Computed values

With DFT-r2SCAN, we obtain for HoPd₂B₂C [I4/mmm] (remark: 4f moments left out) a total magnetic moment per atom of 0.00 μB per atom.